First-principles data

* amorphous-phase InGaZnO4, O atom (neighbours Ga at 1.86 Å (which has 4 O), Zn at 1.99 Å (4 O), Zn at 2.03 Å (4 O), In at 2.34 Å (6 O); 2.31 Å from the defect) at interstitial H (charge 0; as H on metal; nearest metals Zn at 1.7 Å, In at 1.9 Å, Ga at 2.8 Å, Zn at 2.8 Å and In at 2.9 Å): HSE06 on r²SCAN geometries (remark: a learned potential made the glass; the structure isn't a minimum in HSE06; this form is never the stable one in HSE06) s-orbital spin population in the atom's PAW sphere 0.005 electrons, on-site p spin magnetisation within the PAW radius 0.139 electrons